Formula; System; Functional; Remark; Result
the reaction Ta(NH)F2* → Ta(HF)NF* on N-terminated ε-TaN(10-11); -; RPBE//rev-vdW-DF2; -; Ea from the adsorbed reactant 1.98 eV
P21/c HfO2; film constrained in plane to the (011) net of the polar phase, biaxially strained by 0%, in its own energetically favored orientation; r²SCAN+rVV10; -; "average QTAIM atomic charge of Hf 2.73 e; average QTAIM atomic charge of O -1.37 e"
Heusler GaNbNi2; DFT-r2SCAN optimised crystal structure; r2SCAN meta-GGA; the lattice has imaginary phonons at 295 K in one or more functionals; "ballistic conductance per unit area across the (001) plane 0.576 ×10¹⁵ S/m²; ballistic conductance per unit area across the (110) plane 0.596 ×10¹⁵ S/m²; ballistic conductance per unit area across the (111) plane 0.619 ×10¹⁵ S/m²"
W at the coincidence interface of Mo(110) with N-terminated TiN(111); one solute atom per 0.98 nm², matched at 14:13 surface cells, rotated by 0.8°, TiN strained by 0.2% and -2.7%; RPBE; "the same calculation in r2SCAN missed its lab check; an idealized interface, with no sites tried inside the TiN; the fracture surfaces are metastable"; Rice-Wang change in work of separation per solute atom, solute on the TiN fracture surface (negative if embrittling) -0.66 eV
Fd-3m Si_(1−x)Ga_x with x = 1.85% (9.2×10²⁰ substitutional Ga atoms per cm³); periodic neutral impurities, r2SCAN lattice of the undoped host, spin-orbit coupling neglected; HSE06 on r²SCAN geometries; not checked against measurements; "Fermi level penetration into the valence band (rigid bands of the pure host, same hole density) 0.283 eV; rigid-band DOS at EF of the host at the same p-type carrier concentration 5.1e+21 per eV per cm³"
single Rh adatom at a B-type step on Rh(111) with Bi in every other edge site; -; r²SCAN+rVV10; "this method missed its lab check on barriers; the slab's magnetism may be an artefact; the added element's arrangement is assumed"; hop barrier on the terrace at the top of the step 0.172 eV
amorphous InGaZnO4 of low density (4.75 g/cm³); O atom (bonded to 1 In, 1 Ga and 1 Zn at 1.81 to 2.14 Å), defect-free, quenched sample 8; r²SCAN with semicore states; "such values missed their lab check; a learned potential made the glass"; ¹⁷O QCC (C_Q) 5.23 MHz
amorphous TiO2 surface bearing 4.1 OH groups per nm²; "reaction O-H* + TiCl4 → O-TiCl3* + HCl at a full inhibitor layer of acetic acid (bound by AcOH + OH* → C2H3O2* + H2O; 4.1 per nm²), less one molecule per cell,, lateral cell area: 1.46 nm²"; optB88-vdW//r²SCAN+rVV10; "not checked against measurements; one patch of a glass that a learned potential made"; "transition-state energy referenced to the reactants at infinite separation -0.51 eV; activation barrier from the adsorbed state 0.32 eV; ΔETS, inhibited minus uninhibited surface, each at its best site 0.49 eV; reaction energy to the adsorbed products, relative to the separated reactants -0.93 eV; energy of the separated products relative to the separated reactants -0.56 eV"
F/NH-terminated a-Si3N4 (4.3 F/nm², 4.3 NH/nm²); "etch step (*N)2SiF2 + HCl(g) → (*N)SiClF2 + *NH (HCl breaking the Si-N back bond; once the site has reacted with 1 HF), 1.16 nm² slab cell, reaction at the Si with starting bonds of 1.58 and 1.58 Å to F and 1.72 and 1.74 Å to N, of which the 1.72 Å one is cleaved"; transition-state theory on rev-vdW-DF2//r²SCAN+rVV10; "r2SCAN+rVV10 missed its lab check on barriers; its edge-sharing tetrahedra may be unusually reactive; one patch of a glass that a learned potential made; one site of one small amorphous model; the surface is metastable, as it has a lower form"; "log10 reaction rate (s⁻¹ per free site, from gas, 1 Torr, 25 °C) -11.0; log10 reaction rate (s⁻¹ per free site, from gas, 1 Torr, 250 °C) -5.3; log10 reaction rate (s⁻¹ per free site, from gas, 1 Torr, 600 °C) -2.3; log₁₀ of the surface reaction rate constant k (s⁻¹) from the adsorbed state at 25 °C -6.1; log₁₀ of the surface reaction rate constant k (s⁻¹) from the adsorbed state at 250 °C 1.6; log₁₀ of the surface reaction rate constant k (s⁻¹) from the adsorbed state at 600 °C 5.6"
SiF2* → SiF* + F* on the Si-terminated tetragonal WSi2(112) surface; -; optB88-vdW//rev-vdW-DF2; "the same calculation in rev-vdW-DF2 missed its lab check; the surface itself rearranges"; "Ea from the adsorbed reactant 0.79 eV; transition-state energy relative to the gas-phase reactant -1.03 eV"
amorphous In-Ga-Zn oxide (In:Ga:Zn = 1:1:4); "O atom (bonded to 1 In and 3 Zn; 2.75 Å from the defect) at an O vacancy holding two H (charge 0; as two H on metals; the missing O was bonded to 4 Zn; nearest metals Zn at 1.9 Å, Zn at 2.0 Å, Zn at 2.1 Å, Zn at 2.1 Å and Zn at 3.7 Å)"; HSE06 on r²SCAN geometries; "such values missed their lab check; a learned potential made the glass; includes a lasting rearrangement of the glass"; ¹⁷O QCC (C_Q) 2.33 MHz
V(NEtMe)4 adsorbed on α-cristobalite SiO2(101) with 4.9 single silanols per nm²; adsorbed without dissociation, 0.61/nm²; r²SCAN+rVV10; -; "E_def,surf 0.24 eV; adsorbate deformation energy 0.13 eV; interaction term of the adsorption energy, with adsorbate and surface in their deformed geometries -1.43 eV; Ec^nl contribution to E_ads -0.57 eV"